Mn₂NdP₂ (space group C2, #5) was studied in PBE, where its formation energy equals -0.81 eV atom⁻¹.